A Cl atom (bonded to In, and to Si of the surface; one of 2 alike) of intact adsorbed InCl3 on bare CoSi2(111), ending in a Si-Co-Si trilayer (coverage 0.91 per nm²) was studied in PBEsol ΔSCF on r2SCAN+rVV10 geometries (remark: not checked against measurements; at best metastable, as a reacted form is lower), where its Cl 2p3/2 core-electron binding energy shift (ΔCEBE) relative to Cl bound to In in an isolated InCl3 molecule once the adsorbate-free substrate's work function is added equals -2.11 eV.